V4Cr3Ir (No. 123); r²SCAN; ωp: 3.86 eV; RMS Fermi velocity: 4.79 ×10⁵ m/s; product of electrical resistivity ρ and carrier mean free path λ: 17.5 ×10⁻¹⁶ Ω m²; ωp,min: 3.83 eV; plasma frequency along the direction where it is highest: 3.91 eV; ρ × λ (best axis): 16.6 ×10⁻¹⁶ Ω m²
Ba8Au5 (No. 12); r²SCAN; ωp: 2.17 eV; RMS Fermi velocity: 3.17 ×10⁵ m/s; product of electrical resistivity ρ and carrier mean free path λ: 34.9 ×10⁻¹⁶ Ω m²; ωp,min: 2.06 eV; plasma frequency along the direction where it is highest: 2.34 eV; ρ × λ (best axis): 31.0 ×10⁻¹⁶ Ω m²
Mg2Rh3In3 (No. 71); r²SCAN; ωp: 4.46 eV; RMS Fermi velocity: 6.37 ×10⁵ m/s; product of electrical resistivity ρ and carrier mean free path λ: 16.7 ×10⁻¹⁶ Ω m²; ωp,min: 3.29 eV; plasma frequency along the direction where it is highest: 5.85 eV; ρ × λ (best axis): 9.59 ×10⁻¹⁶ Ω m²
Ba2Ag5Ga5 (No. 38); r²SCAN; ωp: 2.95 eV; RMS Fermi velocity: 4.67 ×10⁵ m/s; product of electrical resistivity ρ and carrier mean free path λ: 28.6 ×10⁻¹⁶ Ω m²; ωp,min: 2.67 eV; plasma frequency along the direction where it is highest: 3.26 eV; ρ × λ (best axis): 25.8 ×10⁻¹⁶ Ω m²
LaZr2Pt2 (No. 139); r²SCAN; ωp: 4.44 eV; RMS Fermi velocity: 5.10 ×10⁵ m/s; product of electrical resistivity ρ and carrier mean free path λ: 13.0 ×10⁻¹⁶ Ω m²; ωp,min: 4.11 eV; plasma frequency along the direction where it is highest: 4.59 eV; ρ × λ (best axis): 11.9 ×10⁻¹⁶ Ω m²
Sn4S5 (I4/m); r2SCAN+rVV10; ωp: 3.45 eV; RMS Fermi velocity: 5.43 ×10⁵ m/s; product of electrical resistivity ρ and carrier mean free path λ: 23.5 ×10⁻¹⁶ Ω m²; ωp,min: 3.16 eV; plasma frequency along the direction where it is highest: 3.97 eV; ρ × λ (best axis): 18.4 ×10⁻¹⁶ Ω m²
TiTa5Mo6 (No. 71); r²SCAN; ωp: 6.79 eV; RMS Fermi velocity: 5.71 ×10⁵ m/s; product of electrical resistivity ρ and carrier mean free path λ: 6.95 ×10⁻¹⁶ Ω m²; ωp,min: 6.32 eV; plasma frequency along the direction where it is highest: 7.57 eV; ρ × λ (best axis): 5.79 ×10⁻¹⁶ Ω m²
La2RhGa2 (C2/m); r²SCAN; ωp: 2.82 eV; RMS Fermi velocity: 3.22 ×10⁵ m/s; product of electrical resistivity ρ and carrier mean free path λ: 21.6 ×10⁻¹⁶ Ω m²; ωp,min: 1.96 eV; plasma frequency along the direction where it is highest: 3.95 eV; ρ × λ (best axis): 11.7 ×10⁻¹⁶ Ω m²